DFT results

- ScGaO$_{3}$ (space group P6$_{3}$cm, No. 185): DFT (r2SCAN) V/N 10.9 Å³ per atom
- ZrBrCl (space group P-3m1, No. 164): HSE06+D3 formation enthalpy -1.71 eV atom⁻¹
- CrB-type YSi (space group Cmcm): DFT-PBE formation enthalpy -0.86 eV atom⁻¹ [observed: formation enthalpy = -135 kJ/mol (298 K)]
- ThFeC$_{2}$ (space group Amm2, No. 38): DFT (r2SCAN) magnetic moment per atom 0.00 μ_B/atom